DFT results

RhAuAg₄ [Pmmm] by DFT-PBEsol -> bulk elastic modulus 147 GPa
CsRbHfBr₆ [I4̄] by DFT-PBEsol -> bulk elastic modulus 12 GPa
K₂BiO₃F [I4mm] by SevenNet-0 (machine-learned potential) -> bulk elastic modulus 45 GPa
YScPt₂Sb₂ [P4̄m2] by DFT-PBEsol -> bulk elastic modulus 117 GPa
SrLaAg₂Sb₂ [P3̄m1] by DFT-PBEsol -> bulk elastic modulus 57 GPa
FeCu₂Ga₄ [I4/mmm] by PET-OMat-S (machine-learned potential) -> bulk elastic modulus 106 GPa
MgNiPdAl [I4/mmm] by PET-OMat-S (machine-learned potential) -> bulk elastic modulus 111 GPa
Mg₂Zn₄Se₄STe [P1] by PET-MAD-S 1.6 (machine-learned potential) -> bulk elastic modulus 55 GPa
MgTiAuAg [F4̄3m] by PET-MAD-S 1.6 (machine-learned potential) -> bulk elastic modulus 92 GPa
BaMg₆In₂ [P4/mmm] by DFT-HSE06 -> bulk elastic modulus 36 GPa
ordered Ge₀.₅Si₀.₅O₂ [Cmmm] by DFT-PBEsol -> bulk elastic modulus 263 GPa
Zn₂InPN₄ [Pmn2₁] by DFT-PBEsol -> bulk elastic modulus 177 GPa
SrAuPdSi₂ [I4̄m2] by DFT-HSE06 -> bulk elastic modulus 100 GPa
ordered ScTe₁.₇₅Se₀.₂₅ [Cm] by PET-OMat-S (machine-learned potential) -> bulk elastic modulus 49 GPa
Ge₃HfO₈ [P2/m] by DFT-r2SCAN -> bulk elastic modulus 246 GPa
Be₃CdSeTe₃ [R3m] by SevenNet-l3i5 (machine-learned potential) -> bulk elastic modulus 44 GPa